{"formula": "bulk monoclinic (P21/c) ZrO2", "case": "clamped to the polar phase's lattice in its (001) plane, twofold axis a along the polar phase's long axis", "xc": "RPBE on r2SCAN+rVV10 geometries", "remark": "not checked against measurements", "calculated band gap [eV]": 3.8}